Computed values

Ca3Pd2Si4 [C2/m]; DFT-r2SCAN; interband ε_2 at 3 eV 11; interband ε_2 at 5 eV 6.8
1T-NiTe₂; r2SCAN+rVV10; interband ε_2 at 0.5 eV 64; interband ε_2 at 0.75 eV 47; interband ε_2 at 1 eV 41; interband ε_2 at 1.25 eV 37; interband ε_2 at 1.5 eV 32; interband ε_2 at 2 eV 22
AsTe₅ [Cmmm, #65]; r2SCAN+rVV10; interband ε_2 at 0.5 eV 145; interband ε_2 at 0.75 eV 149; interband ε_2 at 1 eV 97; interband ε_2 at 1.25 eV 40; interband ε_2 at 1.5 eV 21; interband ε_2 at 2 eV 14
La₂NiRu [P2₁/m, #11]; DFT-r2SCAN; interband ε_2 at 0.5 eV 56; interband ε_2 at 0.75 eV 49; interband ε_2 at 1 eV 41; interband ε_2 at 1.25 eV 41; interband ε_2 at 1.5 eV 39; interband ε_2 at 2 eV 28
YRu₂Ga₂ [I4/mmm, #139]; DFT-r2SCAN; interband ε_2 at 3 eV 10; interband ε_2 at 5 eV 6.8
Sc₄In [I4/mmm, #139]; DFT-r2SCAN; interband ε_2 at 0.5 eV 68; interband ε_2 at 0.75 eV 42; interband ε_2 at 1 eV 28; interband ε_2 at 1.25 eV 22; interband ε_2 at 1.5 eV 19; interband ε_2 at 2 eV 14
MgAu₅Al [P4/mmm, #123]; DFT-r2SCAN; interband ε_2 at 3 eV 6.0; interband ε_2 at 5 eV 4.0
NbVAs [Pnma]; DFT-r2SCAN; interband ε_2 at 0.5 eV 93; interband ε_2 at 0.75 eV 61; interband ε_2 at 1 eV 37; interband ε_2 at 1.25 eV 31; interband ε_2 at 1.5 eV 30; interband ε_2 at 2 eV 22
LaPtBi₂ [P4/nmm, #129]; r2SCAN+rVV10; interband ε_2 at 3 eV 12; interband ε_2 at 5 eV 7.9
YAg2Zn5 [Immm]; DFT-r2SCAN; interband ε_2 at 0.5 eV 90; interband ε_2 at 0.75 eV 64; interband ε_2 at 1 eV 52; interband ε_2 at 1.25 eV 32; interband ε_2 at 1.5 eV 23; interband ε_2 at 2 eV 15
Y₅Ag [P4/mmm, #123]; DFT-r2SCAN; interband ε_2 at 0.5 eV 36; interband ε_2 at 0.75 eV 30; interband ε_2 at 1 eV 26; interband ε_2 at 1.25 eV 24; interband ε_2 at 1.5 eV 20; interband ε_2 at 2 eV 14
Sr₂FeTcO₆ [I4/m, #87]; r2SCAN+U; interband ε_2 at 0.5 eV 1.8; interband ε_2 at 0.75 eV 0.39; interband ε_2 at 1 eV 0.12; interband ε_2 at 1.25 eV 0.03; interband ε_2 at 1.5 eV 0.75; interband ε_2 at 2 eV 2.4
Y₄InAsTe₂ [P2/m, #10]; r2SCAN+rVV10; interband ε_2 at 0.5 eV 25; interband ε_2 at 0.75 eV 27; interband ε_2 at 1 eV 18; interband ε_2 at 1.25 eV 13; interband ε_2 at 1.5 eV 10; interband ε_2 at 2 eV 8.4
Ag₃SeF₂ [Immm, #71]; DFT-r2SCAN; interband ε_2 at 0.5 eV 6.6; interband ε_2 at 0.75 eV 3.5; interband ε_2 at 1 eV 0.89; interband ε_2 at 1.25 eV 1.1; interband ε_2 at 1.5 eV 1.1; interband ε_2 at 2 eV 4.9
ZrNiIn [Pmma]; DFT-r2SCAN; interband ε_2 at 0.5 eV 31; interband ε_2 at 0.75 eV 36; interband ε_2 at 1 eV 28; interband ε_2 at 1.25 eV 29; interband ε_2 at 1.5 eV 29; interband ε_2 at 2 eV 24
LaCuGe [P6₃/mmc, #194]; DFT-r2SCAN; interband ε_2 at 0.5 eV 6.1; interband ε_2 at 0.75 eV 14; interband ε_2 at 1 eV 28; interband ε_2 at 1.25 eV 34; interband ε_2 at 1.5 eV 23; interband ε_2 at 2 eV 14
Sr₃Pd₆PtB₂ [R3̄m, #166]; DFT-r2SCAN; interband ε_2 at 0.5 eV 58; interband ε_2 at 0.75 eV 50; interband ε_2 at 1 eV 30; interband ε_2 at 1.25 eV 33; interband ε_2 at 1.5 eV 21; interband ε_2 at 2 eV 15
CaIrZn [C2/m, #12]; DFT-r2SCAN; interband ε_2 at 0.5 eV 27; interband ε_2 at 0.75 eV 28; interband ε_2 at 1 eV 25; interband ε_2 at 1.25 eV 22; interband ε_2 at 1.5 eV 20; interband ε_2 at 2 eV 21
Y₄In₂CN [P3̄m1, #164]; DFT-r2SCAN; interband ε_2 at 3 eV 5.5; interband ε_2 at 5 eV 7.7
Yb [P63/mmc]; DFT-r2SCAN; interband ε_2 at 0.5 eV 70; interband ε_2 at 0.75 eV 42; interband ε_2 at 1 eV 30; interband ε_2 at 1.25 eV 22; interband ε_2 at 1.5 eV 20; interband ε_2 at 2 eV 18
PdPt₃Ge₄ [Pm, #6]; DFT-r2SCAN; interband ε_2 at 3 eV 16; interband ε_2 at 5 eV 11
Sc₂Pt₂InGa₃ [Cm, #8]; DFT-r2SCAN; interband ε_2 at 3 eV 13; interband ε_2 at 5 eV 8.7
TaNbW [C2/m]; DFT-r2SCAN; interband ε_2 at 0.5 eV 53; interband ε_2 at 0.75 eV 36; interband ε_2 at 1 eV 37; interband ε_2 at 1.25 eV 22; interband ε_2 at 1.5 eV 19; interband ε_2 at 2 eV 21
ordered Mg₀.₅Zn₀.₅Pd [P4/mmm, #123]; DFT-r2SCAN; interband ε_2 at 0.5 eV 24; interband ε_2 at 0.75 eV 21; interband ε_2 at 1 eV 19; interband ε_2 at 1.25 eV 14; interband ε_2 at 1.5 eV 12; interband ε_2 at 2 eV 10
Sc₂GeP [R3̄m, #166]; DFT-r2SCAN; interband ε_2 at 3 eV 13; interband ε_2 at 5 eV 7.9
Ta₅Nb₆Sb [Immm, #71]; DFT-r2SCAN; interband ε_2 at 3 eV 16; interband ε_2 at 5 eV 18
As₃P [Cmcm, #63]; DFT-r2SCAN; interband ε_2 at 0.5 eV 61; interband ε_2 at 0.75 eV 44; interband ε_2 at 1 eV 34; interband ε_2 at 1.25 eV 29; interband ε_2 at 1.5 eV 26; interband ε_2 at 2 eV 22
Ni₈Au [I4/mmm, #139]; DFT-r2SCAN; interband ε_2 at 0.5 eV 66; interband ε_2 at 0.75 eV 40; interband ε_2 at 1 eV 31; interband ε_2 at 1.25 eV 31; interband ε_2 at 1.5 eV 29; interband ε_2 at 2 eV 18
Zr₃PtC [Imma, #74]; DFT-r2SCAN; interband ε_2 at 3 eV 9.6; interband ε_2 at 5 eV 11
Co₂As [Fm3̄m, #225]; DFT-r2SCAN; interband ε_2 at 3 eV 14; interband ε_2 at 5 eV 5.8
Hf₈Zr₃ [R3̄m, #166]; DFT-r2SCAN; interband ε_2 at 0.5 eV 17; interband ε_2 at 0.75 eV 22; interband ε_2 at 1 eV 31; interband ε_2 at 1.25 eV 29; interband ε_2 at 1.5 eV 23; interband ε_2 at 2 eV 14
RhZnIn [P6̄2m, #189]; DFT-r2SCAN; interband ε_2 at 3 eV 9.5; interband ε_2 at 5 eV 11